r²SCAN-D4//ωB97X-D3(BJ) predicts that the dissociation of MoFCl4 into MoFCl3 and Cl in the gas phase (remark: not checked against measurements) has a bond dissociation energy at 0 K of 2.37 eV. ωB97M-V//ωB97X-D3(BJ) predicts that the gas-phase dissociation P(NMe2)3 → P(NMe2)2 + NMe2 (remark: not checked against measurements) has a bond dissociation energy at 0 K of 2.97 eV. PBE0-D3(BJ)//ωB97X-D3(BJ) predicts that the dissociation of CFCl2I into CFClI and Cl in the gas phase (remark: not checked against measurements) has a bond dissociation energy at 0 K of 3.05 eV. PBE0-D3(BJ)//ωB97X-D3(BJ) gives the dissociation of C2H3F into C2H3 and F in the gas phase (parent molecule: fluoroethylene) (remark: not checked against measurements) a bond dissociation energy at 0 K of 5.24 eV. ωB97M-V//ωB97X-D3(BJ) gives the dissociation of ZrH3(SH) into ZrH2(SH) and H in the gas phase (remark: not checked against measurements) a bond dissociation energy at 0 K of 3.05 eV. r²SCAN-D4//ωB97X-D3(BJ) gives the removal of CHF2 from gaseous CF3CF2CHF2 to leave C2F5 (parent molecule: 1,1,1,2,2,3,3-heptafluoropropane) (remark: not checked against measurements) a bond dissociation energy at 0 K of 3.54 eV. B2GP-PLYP-D3(BJ)//ωB97X-D3(BJ) predicts that the dissociation of InH(NH3) into In(NH3) and H in the gas phase (remark: not checked against measurements) has a bond dissociation energy at 0 K of 2.47 eV. PBE0-D3(BJ)//ωB97X-D3(BJ) gives the gas-phase dissociation HfCp2(OH)2 → HfCp(OH)2 + Cp (remark: not checked against measurements) a bond dissociation energy at 0 K of 3.58 eV. CCSD(T)//ωB97X-D3(BJ) predicts that the gas-phase dissociation CoCp(CO) → Co(CO) + Cp (remark: not checked against measurements; some of this molecule's thresholds have a large triples correction) has a bond dissociation energy at 0 K of 4.19 eV. PBE0-D3(BJ)//ωB97X-D3(BJ) predicts that the dissociation of AlOF into AlF and O in the gas phase (remark: not checked against measurements) has a bond dissociation energy at 0 K of 3.96 eV. B2GP-PLYP-D3(BJ)//ωB97X-D3(BJ) gives the gas-phase dissociation ZrCl2(OMe)2 → ZrCl2(OMe) + OCH3 (remark: not checked against measurements) a bond dissociation energy at 0 K of 5.03 eV. ωB97M-V//ωB97X-D3(BJ) gives the gas-phase dissociation YCl3(NHMe2) → YCl3 + HNMe2 (remark: not checked against measurements) a bond dissociation energy at 0 K of 1.69 eV. r²SCAN-D4//ωB97X-D3(BJ) gives the gas-phase dissociation SiH2(NCMe) → SiH(NCMe) + H (NCMe: acetonitrile) (remark: not checked against measurements) a bond dissociation energy at 0 K of 2.91 eV. r²SCAN-D4//ωB97X-D3(BJ) gives the gas-phase dissociation Fe(CO)4(CNMe) → Fe(CO)4 + CNMe (CNMe: methyl isocyanide) (remark: not checked against measurements; the double hybrid and the other functionals disagree; a ground state's spin is unsure) a bond dissociation energy at 0 K of 2.06 eV. ωB97M-V//ωB97X-D3(BJ) gives the gas-phase dissociation YMeCl2 → YMeCl + Cl (remark: not checked against measurements) a bond dissociation energy at 0 K of 5.41 eV. r²SCAN-D4//ωB97X-D3(BJ) gives the gas-phase dissociation TiO(OH) → TiO + OH (remark: not checked against measurements) a bond dissociation energy at 0 K of 4.54 eV. ωB97M-V//ωB97X-D3(BJ) gives the dissociation of SnHBr3 into SnHBr2 and Br in the gas phase (remark: not checked against measurements) a bond dissociation energy at 0 K of 3.08 eV. PBE0-D3(BJ)//ωB97X-D3(BJ) gives the gas-phase dissociation WO2(NMe2) → WO(NMe2) + O (remark: not checked against measurements) a bond dissociation energy at 0 K of 7.35 eV. r²SCAN-D4//ωB97X-D3(BJ) predicts that the gas-phase dissociation SiMe2F → SiMe2 + F (remark: not checked against measurements) has a bond dissociation energy at 0 K of 5.78 eV. PBE0-D3(BJ)//ωB97X-D3(BJ) gives the dissociation of GaFI2 into GaI2 and F in the gas phase (remark: not checked against measurements) a bond dissociation energy at 0 K of 4.86 eV. B2GP-PLYP-D3(BJ)//ωB97X-D3(BJ) predicts that the gas-phase dissociation SnMe(vinyl) → Sn(vinyl) + CH3 (remark: not checked against measurements) has a bond dissociation energy at 0 K of 2.33 eV. CCSD(T)//ωB97X-D3(BJ) predicts that the dissociation of SiCl3(NCO) into SiCl2(NCO) and Cl in the gas phase (remark: not checked against measurements) has a bond dissociation energy at 0 K of 4.77 eV. r²SCAN-D4//ωB97X-D3(BJ) gives the gas-phase dissociation SbS → Sb + S (remark: not checked against measurements) a bond dissociation energy at 0 K of 3.72 eV. B2GP-PLYP-D3(BJ)//ωB97X-D3(BJ) gives the Al + OAc dissociation channel of the isolated Al(OAc) molecule (remark: not checked against measurements) a bond dissociation energy at 0 K of 5.31 eV.